Relaxed structures from a DFT study of I on Te's site in BiSbTe3 (P2/m)

They can include metastable forms and reference structures, such as a clean host or a free molecule. Learned potentials proposed many of the starting structures, and made any amorphous part.

A periodic cell (Bi10ISb10Te29, charge +1), relaxed in r2SCAN+rVV10 with forces of up to 0.13 eV/Å left:
50
Lattice="-7.5259 8.6777 0.0044 5.0161 4.3389 10.3884 2.5098 8.6777 -10.3928" pbc="T T T"
Sb 1.102 10.835 -8.514
Bi -2.545 13.026 -8.315
Te 0.063 8.664 -6.719
Te 0.086 12.984 -6.721
I 3.751 10.861 -6.634
Te -3.795 15.207 -6.632
Te -1.203 6.509 -3.784
Te -1.212 10.842 -3.764
Te -1.225 15.189 -3.781
Te 2.414 8.691 -3.667
Te -5.113 13.026 -3.683
Te 2.412 13.037 -3.679
Bi -2.482 17.387 -2.063
Sb 1.223 6.491 -1.997
Bi -2.485 8.669 -2.044
Sb -6.279 10.83 -1.986
Sb 1.241 10.84 -1.984
Bi -2.5 12.988 -2.049
Bi 5.019 13.001 -2.039
Sb 1.182 15.175 -2.041
Te -0.007 4.333 -0.016
Te -3.75 6.502 0.04
Te 3.767 6.515 0.026
Te 0.004 8.677 0.002
Te -3.756 10.847 -0.007
Te 3.768 10.85 -0.008
Te -0.003 13.029 -0.004
Te 3.767 15.201 0.015
Te 0 17.354 0.008
Bi 2.586 4.466 1.932
Bi -4.943 8.569 1.913
Sb -1.198 6.505 2.009
Sb -1.231 10.85 1.995
Sb 6.283 10.854 1.998
Bi 2.465 13.012 2.044
Sb -1.21 15.215 2.013
Bi 2.506 8.718 2.053
Te -2.4 8.651 3.668
Te 5.117 8.673 3.696
Te -2.412 13.012 3.675
Te 1.252 6.517 3.764
Te 1.208 10.855 3.783
Te 1.216 15.181 3.791
Te 3.811 6.487 6.599
Te -3.692 10.851 6.649
Te -0.089 8.695 6.701
Te -0.098 13.021 6.706
Bi 2.558 8.627 8.276
Sb -1.259 10.842 8.412
Te -2.509 13.006 10.383

A periodic cell (Bi10ISb10Te29, charge +1), relaxed in r2SCAN+rVV10:
50
Lattice="-7.5259 8.6777 0.0044 5.0161 4.3389 10.3884 2.5098 8.6777 -10.3928" pbc="T T T"
Sb 1.285 10.851 -8.396
Bi -2.508 13.02 -8.372
Te 0.094 8.656 -6.716
Te 0.1 13.002 -6.721
Te 3.706 10.845 -6.592
Te -3.811 15.165 -6.611
Te -1.197 6.471 -3.78
Te -1.192 10.841 -3.809
Te -1.193 15.201 -3.787
Te 2.413 8.687 -3.68
Te 2.419 13.033 -3.679
Te -5.111 13.052 -3.719
Bi -2.457 8.597 -2.137
Sb -6.382 10.822 -2.122
Bi -2.443 13.055 -2.143
Sb 1.268 6.497 -1.965
Sb 1.225 10.825 -2.001
Bi 5.017 12.976 -2.041
Sb 1.258 15.165 -1.97
Bi -2.508 17.342 -2.024
Te 0.012 4.329 0.007
Te -3.759 6.531 -0.011
Te -7.514 8.684 -0.005
Te -0.007 8.683 -0.014
I -3.76 10.847 -0.003
Te 3.765 10.846 -0.008
Te -0.005 13.01 0.001
Te -3.76 15.154 0.006
Te 3.767 15.179 -0.001
Te 0.003 17.356 -0.002
Sb -1.268 6.501 1.957
Bi 2.52 8.671 1.994
Sb 6.274 10.855 1.966
Bi 2.509 13.046 2.031
Sb -1.225 15.192 2.002
Bi 2.459 4.411 2.129
Bi -5.075 8.633 2.131
Sb -1.138 10.86 2.117
Te -2.409 8.64 3.71
Te 5.109 8.672 3.672
Te -2.401 13.02 3.719
Te 1.201 6.537 3.772
Te 1.26 10.837 3.795
Te 1.229 15.198 3.762
Te 3.76 6.508 6.589
Te -3.732 10.827 6.624
Te -0.087 8.676 6.714
Te -0.102 13.009 6.662
Bi 2.5 8.673 8.386
Sb -1.284 10.827 8.383

A periodic cell (Bi10ISb10Te29, charge +1), relaxed in r2SCAN+rVV10:
50
Lattice="-7.5259 8.6777 0.0044 5.0161 4.3389 10.3884 2.5098 8.6777 -10.3928" pbc="T T T"
Bi -2.548 13.019 -8.39
Sb 1.234 10.923 -8.273
Te 0.072 8.651 -6.653
Te 0.068 13.031 -6.684
Te 3.75 10.861 -6.596
Te -3.786 15.166 -6.613
Te -1.221 10.839 -3.753
Te -1.216 15.168 -3.752
Te -1.224 6.505 -3.748
Te 2.401 8.68 -3.702
Te 2.394 13.03 -3.722
Te -5.093 13.051 -3.716
Sb -6.234 10.902 -2.119
Bi 4.939 12.993 -2.125
Sb 1.225 6.506 -1.983
Bi -2.527 8.657 -2.034
Sb 1.23 10.809 -2.011
Bi -2.486 12.996 -2.016
Sb 1.227 15.177 -1.969
Bi -2.518 17.338 -2.045
Te -0.001 4.326 0.012
Te -3.776 6.512 -0.006
Te -0.008 8.678 -0.009
Te -3.775 10.84 0.005
Te 3.773 10.85 -0.012
Te 0.003 13.013 0.001
Te -3.763 15.184 -0.001
Te 3.773 15.174 -0.002
Te -0.002 17.367 -0.022
Bi 2.51 4.352 2.034
Sb -1.232 6.504 1.956
Bi 2.48 8.692 2.007
Sb -1.238 10.876 2
Bi 2.517 13.032 2.028
Sb -1.235 15.178 1.977
Bi -4.942 8.698 2.121
Sb 6.229 10.782 2.1
Te 1.211 6.52 3.741
Te 5.087 8.64 3.704
Te -2.394 8.66 3.715
Te 1.217 10.851 3.744
Te -2.408 13.011 3.693
Te 1.219 15.182 3.743
Te 3.781 6.524 6.602
Te -3.752 10.826 6.589
Te -0.074 13.038 6.642
Te -0.072 8.656 6.675
Sb -1.242 10.758 8.27
Bi 2.539 8.666 8.386
I 5.015 4.337 10.384

A periodic cell (Bi10ISb10Te29, charge +1), relaxed in r2SCAN+rVV10:
50
Lattice="-7.5259 8.6777 0.0044 5.0161 4.3389 10.3884 2.5098 8.6777 -10.3928" pbc="T T T"
Sb 1.073 10.83 -8.474
Bi -2.565 13.012 -8.282
Te 0.061 8.688 -6.689
Te 0.076 12.971 -6.678
I 3.752 10.828 -6.554
Te -3.819 15.2 -6.589
Te -1.206 6.495 -3.764
Te -1.221 15.169 -3.761
Te 2.409 8.686 -3.658
Te -1.214 10.819 -3.745
Te -5.113 13.01 -3.665
Te 2.402 13.021 -3.665
Bi -2.5 17.374 -2.056
Sb 1.207 6.452 -1.952
Bi -2.482 8.644 -2.026
Sb -6.281 10.808 -1.954
Sb 1.242 10.807 -1.965
Bi -2.512 12.964 -2.035
Bi 5.02 12.978 -2.009
Sb 1.178 15.147 -2.019
Te -0.007 4.341 -0.01
Te 0.002 8.657 0.033
Te -3.762 10.826 0.013
Te 3.754 10.826 0.018
Te -0.016 13.022 0.039
Te -0.002 21.675 0.007
Te -3.766 6.487 0.069
Te 3.753 6.49 0.057
Te 3.777 15.19 0.051
Te -0.017 17.351 0.056
Bi 2.577 4.437 1.947
Bi -4.958 8.552 1.942
Sb -1.201 6.497 2.048
Sb -1.242 10.834 2.031
Sb 6.276 10.835 2.021
Sb -1.212 15.194 2.04
Bi 2.498 8.698 2.088
Bi 2.449 12.991 2.07
Te -2.413 8.639 3.705
Te 5.109 8.673 3.731
Te -2.421 12.999 3.712
Te 1.237 6.494 3.793
Te 1.194 10.832 3.822
Te 1.195 15.16 3.824
Te 3.809 6.466 6.62
Te -0.097 8.671 6.718
Te -3.695 10.836 6.668
Te -0.103 13 6.731
Bi 2.543 8.61 8.281
Sb -1.268 10.826 8.447

A periodic cell (Bi20ISb20Te59, charge +1), relaxed in r2SCAN+rVV10:
100
Lattice="10.0357 4.3389 -10.3972 -2.5098 13.0166 10.3928 12.5419 4.3389 10.384" pbc="T T T"
Te 7.563 4.346 -6.754
I 11.272 6.508 -6.639
Te 6.342 6.526 -3.773
Te 13.874 6.52 -3.755
Te 9.963 4.35 -3.681
Te 9.963 8.7 -3.686
Bi 5.037 4.347 -2.061
Sb 8.759 6.511 -1.999
Sb 16.286 6.512 -1.996
Bi 12.529 8.647 -2.029
Sb 8.782 10.86 -1.987
Te 3.769 2.172 -0.028
Te 7.524 4.347 -0.014
Te 3.768 6.527 0
Te 11.284 6.514 -0.017
Te 7.523 8.692 -0.016
Te 15.048 8.691 -0.023
Te 11.291 10.862 -0.023
Te 18.81 10.855 -0.001
Te 7.528 13.029 -0.013
Sb 21.146 10.846 1.817
Bi 2.575 4.457 1.886
Bi 10.09 17.245 1.886
Bi 10.015 4.337 2.018
Sb 6.316 6.528 1.988
Sb 13.8 6.511 1.971
Bi 2.491 8.712 2.032
Bi 10.025 8.688 2.007
Bi 17.501 8.66 2.029
Sb 6.283 10.861 1.974
Sb 13.804 10.853 1.98
Bi 10.011 12.998 2.032
Bi 17.508 13.045 2.019
Sb 6.281 15.192 1.975
Sb 13.829 15.187 1.985
Te 5.081 4.347 3.64
Te 20.105 12.999 3.625
Te 12.604 17.339 3.645
Te 1.2 6.504 3.712
Te 8.728 6.515 3.739
Te 16.223 6.496 3.741
Te 5.089 8.685 3.668
Te 12.604 8.672 3.664
Te 8.709 10.838 3.743
Te 16.225 10.849 3.736
Te 5.086 13.02 3.669
Te 12.608 13.008 3.669
Te 8.724 15.194 3.716
Te 16.24 15.198 3.747
Te 3.817 6.496 6.593
Te 11.355 6.526 6.613
Te 3.835 10.859 6.615
Te 11.352 10.87 6.616
Te 3.839 15.206 6.621
Te 11.355 15.2 6.625
Te 18.899 15.222 6.607
Te 7.448 4.354 6.682
Te -0.063 8.689 6.687
Te 7.454 8.696 6.682
Te 14.988 8.7 6.68
Te 7.462 13.04 6.696
Te 14.988 13.042 6.687
Te 14.982 17.378 6.694
Bi 10.049 4.338 8.317
Sb 6.198 6.51 8.315
Bi 2.536 8.652 8.297
Bi 10.049 8.701 8.319
Bi 2.534 13.029 8.328
Bi 17.602 13.072 8.292
Bi 10.049 17.36 8.345
Sb 13.786 6.521 8.367
Sb -1.281 10.86 8.372
Sb 6.26 10.857 8.391
Sb 13.774 10.858 8.366
Bi 10.041 13.033 8.352
Sb 6.266 15.195 8.394
Sb 13.78 15.196 8.385
Bi 17.56 17.375 8.358
Te 12.536 4.339 10.348
Te 5.007 8.681 10.367
Te 12.534 8.686 10.35
Te 1.258 10.848 10.39
Te 8.774 10.851 10.373
Te 5.016 13.016 10.377
Te 12.544 13.024 10.376
Te 8.781 15.193 10.382
Te 16.31 15.196 10.372
Te 12.544 17.365 10.377
Te 16.309 19.54 10.372
Sb 11.299 10.852 12.354
Bi 7.517 13.025 12.397
Sb 3.782 15.186 12.364
Sb 11.305 15.194 12.366
Bi 15.046 17.368 12.396
Te 10.101 13.008 14.05
Te 6.205 15.183 14.127
Te 13.731 15.204 14.129
Te 10.094 17.351 14.055
Te 8.841 15.196 17.005
Te 12.478 17.369 17.074

A periodic cell (Bi10ISb10Te29, charge +1), relaxed in HSE06:
50
Lattice="-7.5259 8.6777 0.0044 5.0161 4.3389 10.3884 2.5098 8.6777 -10.3928" pbc="T T T"
Sb 1.081 10.85 -8.539
Bi -2.556 13.033 -8.321
Te 0.062 8.68 -6.759
Te 0.076 12.99 -6.758
Te -3.811 15.209 -6.668
I 3.746 10.86 -6.637
Te -1.188 6.508 -3.745
Te -1.197 10.84 -3.725
Te 2.412 13.026 -3.654
Te -1.206 15.186 -3.736
Te 2.425 8.687 -3.64
Te -5.106 13.022 -3.649
Sb 1.222 6.484 -1.991
Bi -2.476 8.668 -2.035
Sb -6.277 10.826 -1.975
Sb 1.243 10.828 -1.972
Bi -2.498 12.977 -2.037
Bi 5.025 12.99 -2.023
Sb 1.181 15.165 -2.042
Bi -2.481 17.393 -2.044
Te -0.01 4.335 -0.018
Te -3.753 6.51 0.044
Te 3.761 6.506 0.028
Te 0.003 8.675 0.004
Te -3.755 10.846 -0.013
Te 3.764 10.849 -0.006
Te -0.002 13.029 -0.004
Te 3.78 15.203 0.026
Te 0.001 17.351 0.013
Bi 2.59 4.478 1.91
Bi -4.938 8.555 1.889
Sb -1.192 6.509 2.006
Bi 2.501 8.723 2.039
Sb -1.232 10.859 1.989
Sb 6.28 10.863 1.99
Bi 2.458 13.01 2.037
Sb -1.211 15.224 2.007
Te -2.398 8.651 3.629
Te -2.411 13.022 3.645
Te 1.244 6.524 3.719
Te 5.114 8.68 3.663
Te 1.191 10.857 3.744
Te 1.201 15.183 3.753
Te 3.822 6.486 6.638
Te -0.088 8.69 6.731
Te -3.691 10.844 6.675
Te -0.097 13.013 6.744
Bi 2.568 8.625 8.283
Sb -1.267 10.833 8.419
Te -2.505 13.01 10.386

A periodic cell (Bi10ISb10Te29, net moment 1 μB), relaxed in HSE06:
50
Lattice="-7.5259 8.6777 0.0044 5.0161 4.3389 10.3884 2.5098 8.6777 -10.3928" pbc="T T T"
Sb 1.091 10.86 -8.55
Bi -2.556 13.027 -8.329
Te 0.064 8.679 -6.771
Te 0.078 12.986 -6.769
Te -3.807 15.207 -6.677
I 3.764 10.853 -6.638
Te -1.191 6.506 -3.737
Te -1.2 10.839 -3.716
Te -1.21 15.185 -3.724
Te 2.416 8.686 -3.623
Te -5.104 13.03 -3.636
Te 2.413 13.031 -3.638
Sb 1.226 6.487 -1.983
Bi -2.476 8.672 -2.033
Sb -6.276 10.828 -1.969
Sb 1.242 10.829 -1.958
Bi -2.496 12.984 -2.035
Bi 5.027 12.994 -2.022
Sb 1.191 15.17 -2.027
Bi -2.483 17.389 -2.038
Te -0.014 4.333 -0.021
Te -3.743 6.501 0.041
Te 3.766 6.508 0.029
Te 0.004 8.676 0.003
Te -3.754 10.846 -0.015
Te 3.765 10.851 -0.006
Te -0.003 13.03 -0.004
Te 3.773 15.197 0.025
Te -0.003 17.352 0.013
Bi 2.577 4.47 1.901
Bi -4.932 8.544 1.881
Sb -1.195 6.509 1.996
Bi 2.496 8.719 2.035
Sb -1.237 10.863 1.977
Sb 6.278 10.867 1.979
Bi 2.457 13.013 2.03
Sb -1.217 15.225 1.995
Te -2.401 8.647 3.622
Te -2.422 13.016 3.63
Te 1.245 6.521 3.714
Te 5.112 8.678 3.65
Te 1.191 10.857 3.735
Te 1.2 15.185 3.746
Te 3.823 6.485 6.647
Te -0.086 8.697 6.744
Te -3.681 10.844 6.693
Te -0.096 13.019 6.759
Bi 2.565 8.627 8.278
Sb -1.269 10.836 8.43
Te -2.507 13.01 10.384

A periodic cell (Bi10ISb10Te29, charge +1), relaxed in DD-RSH-CAM:
50
Lattice="-7.5259 8.6777 0.0044 5.0161 4.3389 10.3884 2.5098 8.6777 -10.3928" pbc="T T T"
Sb 1.091 10.846 -8.534
Bi -2.552 13.031 -8.311
Te 0.067 8.679 -6.732
Te 0.082 12.985 -6.732
I 3.749 10.861 -6.612
Te -3.806 15.21 -6.636
Te -1.193 6.508 -3.779
Te -1.201 10.841 -3.758
Te -1.215 15.186 -3.772
Te 2.419 8.689 -3.666
Te -5.11 13.024 -3.676
Te 2.41 13.03 -3.679
Bi -2.483 17.391 -2.055
Sb 1.221 6.487 -1.994
Bi -2.479 8.667 -2.044
Sb -6.28 10.829 -1.979
Sb 1.241 10.832 -1.977
Bi -2.5 12.981 -2.047
Bi 5.023 12.993 -2.032
Sb 1.179 15.169 -2.045
Te -0.01 4.335 -0.019
Te -3.75 6.505 0.045
Te 3.763 6.509 0.03
Te 0.003 8.675 0.004
Te -3.754 10.847 -0.013
Te 3.765 10.848 -0.006
Te -0.002 13.029 -0.004
Te 3.772 15.205 0.023
Te 0.001 17.351 0.013
Bi 2.588 4.472 1.921
Bi -4.942 8.562 1.9
Sb -1.191 6.505 2.009
Bi 2.503 8.722 2.05
Sb -1.23 10.856 1.993
Sb 6.282 10.86 1.994
Bi 2.462 13.011 2.047
Sb -1.209 15.221 2.011
Te -2.398 8.648 3.654
Te 5.117 8.677 3.69
Te -2.41 13.018 3.671
Te 1.249 6.522 3.753
Te 1.197 10.857 3.778
Te 1.206 15.182 3.787
Te 3.818 6.485 6.605
Te -3.69 10.846 6.647
Te -0.09 8.693 6.704
Te -0.1 13.016 6.717
Bi 2.565 8.626 8.273
Sb -1.266 10.836 8.417
Te -2.505 13.008 10.386

A periodic cell (Bi10ISb10Te29, net moment 1 μB), relaxed in DD-RSH-CAM:
50
Lattice="-7.5259 8.6777 0.0044 5.0161 4.3389 10.3884 2.5098 8.6777 -10.3928" pbc="T T T"
Sb 1.102 10.854 -8.544
Bi -2.553 13.025 -8.318
Te 0.069 8.678 -6.744
Te 0.084 12.981 -6.742
I 3.769 10.854 -6.611
Te -3.801 15.209 -6.644
Te -1.196 6.506 -3.772
Te -1.22 15.185 -3.76
Te -1.204 10.84 -3.749
Te -5.108 13.032 -3.663
Te 2.41 13.035 -3.664
Te 2.41 8.688 -3.65
Bi -2.485 17.386 -2.05
Sb 1.225 6.49 -1.986
Bi -2.478 8.671 -2.044
Sb -6.278 10.831 -1.973
Sb 1.241 10.833 -1.963
Bi -2.497 12.987 -2.046
Bi 5.025 12.997 -2.032
Sb 1.189 15.174 -2.03
Te -0.015 4.333 -0.022
Te -3.74 6.498 0.043
Te 3.768 6.51 0.031
Te 0.004 8.676 0.003
Te -3.754 10.846 -0.015
Te 3.766 10.85 -0.005
Te -0.003 13.03 -0.004
Te 3.764 15.2 0.023
Te -0.003 17.351 0.012
Bi 2.575 4.465 1.913
Bi -4.936 8.551 1.893
Sb -1.194 6.504 2
Bi 2.498 8.718 2.046
Sb -1.235 10.86 1.981
Sb 6.28 10.864 1.983
Bi 2.46 13.014 2.041
Sb -1.215 15.222 1.999
Te -2.401 8.644 3.645
Te 1.25 6.519 3.749
Te 5.115 8.675 3.677
Te -2.421 13.012 3.656
Te 1.197 10.857 3.77
Te 1.205 15.185 3.78
Te 3.819 6.484 6.612
Te -0.09 8.699 6.717
Te -3.68 10.846 6.664
Te -0.099 13.022 6.732
Bi 2.562 8.627 8.269
Sb -1.268 10.838 8.429
Te -2.507 13.009 10.383
